Q: What does GGA-PBEsol give for the (10-10) surface of Al2CGa in P6_3/mmc, hexagonal (10.6 Å thick layer)?
A: The WF is 4.15 eV.

Task: estimate the vdW-DF2 result for Pd substituting for Ag in chalcopyrite AgGaS2 in I-42d (25% Pd).
Answer: net magnetic moment of the simulation cell (spin only) 1 Bohr magnetons and max. atomic spin moment ms 0.549 Bohr magnetons

Q: What does PBEsol+D3(BJ) give for a sheet of ordered GaSe0.25S0.75 in C2/m, monoclinic (layer number N = 1)?
A: The E_vac − E_CBM is 3.84 eV.

Task: estimate the HISS result for the (10-11) surface of As2Mg2Sr in P-3m1, trigonal (16.9 Å thick layer).
Answer: computed band gap Eg 2.32 eV

Task: estimate the r2SCAN+D3(BJ)-ATM result for the (11-20) surface of ordered Mg0.5Cd0.5S in R3m, rhombohedral (10.2 Å thick layer).
Answer: E_surf 0.66 J/m²

Task: estimate the GGA-PBEsol result for Ge2Hf2Ti in P4/mbm, tetragonal.
Answer: Debye temperature derived from elastic moduli 382.1 K

Q: What does HSE06+D3 give for a sheet of PdS4Sn in P2/m, monoclinic (layer number N = 1)?
A: The E_vac − E_CBM is 5.22 eV.

Q: What does SevenNet-0 (machine-learned potential) give for Cr_W in hexagonal tungsten monocarbide in P-6m2, hexagonal (1 out of 18)?
A: The substitution energy is 0.35 eV.

Task: estimate the GGA-PBEsol result for Au_Zn in Ag2Cl4Zn in I-4, tetragonal (1 out of 5).
Answer: computed maximum bandgap in the neighbourhood of the Fermi energy 1.788 eV and computed HOMO-LUMO gap 0.031 eV

Task: estimate the GGA-PBEsol result for the (110) surface of AsBa2BiCd in Cmc2_1, orthorhombic (18.3 Å thick layer).
Answer: E_vac − E_CBM 2.29 eV

Task: estimate the r²SCAN result for the (010) surface of In2Te in Cmcm, orthorhombic (6.5 Å thick layer).
Answer: E_surf 0.30 J/m²

Q: What does GGA-PBEsol give for the (11-20) surface of CGeSi6 in R3m, rhombohedral (5.5 Å thick layer)?
A: The WF is 4.96 eV.

Task: estimate the HSE result for Sb_P in PScZr2 in Cmcm, orthorhombic (1 out of 6).
Answer: density of states within about 0.4 eV of the Fermi energy 0.581 states/eV per atom

Q: What does r²SCAN give for yttrium hypocarbide (Y2C) in P-3m1, trigonal?
A: The enthalpy of formation is -0.44 eV per atom.

Q: What does r2SCAN+D4 give for the (110) surface of As2CaSrZn in Cmc2_1, orthorhombic (8.2 Å thick layer)?
A: The computed direct band gap is 1.441 eV.

Task: estimate the r²SCAN result for Au_Ni in GaLa2Ni2 in P4/mbm, tetragonal (1 out of 12).
Answer: substitution energy -1.07 eV

Task: estimate the LDA result for neutral Si_i in O8Si3Zn2 in C2/m, monoclinic (39-atom simulation cell, with respect to the elemental phases) (remark: doubtful: it includes the strain energy of another functional's geometry).
Answer: E_form 1.89 eV

Task: estimate the HSE result for the (100) surface of CaCu2GeS4 in I-42m, tetragonal (8.7 Å thick layer).
Answer: computed direct band gap 2.231 eV

Q: What does r²SCAN give for Ir substituting for Co in VCo2Ga in Fm-3m (12.5% Ir) (remark: doubtful: the average over energy may be far from the value at the Fermi level itself, and can even change the other way)?
A: The density of states within about 0.4 eV of the Fermi energy is 0.380 states/eV per atom and the spin polarization around the Fermi energy is 81.85 %.

Q: What does r2SCAN+SOC give for neutral V_Sn (site 3 of 3) in S3SeSn4Te4 in Cm, monoclinic (48-atom simulation cell, with respect to the elemental phases) (remark: doubtful: it includes the strain energy of another functional's geometry)?
A: The E_form is 1.02 eV.

Q: What does r²SCAN give for Cs3RbBr4 in Im-3m?
A: The a-axis length is 8.567 Å.

Task: estimate the WC result for Pb_Al in ordered Ga0.75Al0.25Sb in C222_1, orthorhombic (1 out of 4) (remark: doubtful: it includes the strain energy of another functional's geometry).
Answer: substitution energy 1.29 eV

Q: What does PET-OMat-S (machine-learned potential) give for Au2BrCs3 in P4/mmm, tetragonal?
A: The elastic modulus C44 is 5.65 GPa, the ν (Hill average) is 0.241, the polycrystalline longitudinal sound velocity is 1.855 km/s, the polycrystalline transverse sound velocity is 1.083 km/s and the Debye temperature derived from elastic moduli is 102.8 K.

Task: estimate the GGA-PBEsol result for a neutral Rh vacancy in Rh2InSi in P4/mmm (32-atom cell, from the pure elements).
Answer: E_form 1.69 eV

Task: estimate the r²SCAN result for the (10-10) surface of Au3Ca4Rh in R-3m, rhombohedral (5.7 Å thick layer) (remark: doubtful).
Answer: density of states within about 0.2 eV of the Fermi energy 0.424 states/eV per atom

Task: estimate the GGA-PBEsol result for CaGaRhSr in R3m, rhombohedral.
Answer: density of states within about 0.2 eV of the Fermi energy 0.736 states/eV per atom, GH 8.83 GPa, VRH Young's modulus 24.05 GPa, elastic modulus C11 66.48 GPa, elastic modulus C12 46.67 GPa and elastic modulus C13 14.17 GPa

Task: estimate the AM05 result for a neutral Al vacancy in Ca3ZnAl3Sn2 in P31m (27-atom cell).
Answer: density of states within about 0.4 eV of the Fermi energy 0.332 states/eV per atom

Q: What does HSE give for Br_Te in BTeZr2 in P6_3/mmc, hexagonal (12.5% Br substitution)?
A: The density of states within about 0.4 eV of the Fermi energy is 0.354 states/eV per atom.

Q: What does HSE give for Al4Zr2C5 in R-3m?
A: The density of states within about 0.4 eV of the Fermi energy is 0.115 states/eV per atom.

Q: What does LDA give for the (001) surface of MoNi2 in I4/mmm, tetragonal (10.7 Å thick layer)?
A: The density of states within about 0.2 eV of the Fermi energy is 1.053 states/eV per atom.

Q: What does GGA-PBEsol give for Pt3Ti2 in Fmmm, orthorhombic?
A: The density of states within about 0.4 eV of the Fermi energy is 0.732 states/eV per atom.

Q: What does GGA-PBEsol give for the (11-20) surface of CoPtNi2Si5 in P3m1 (3.7 Å film)?
A: The E_surf is 1.62 J/m².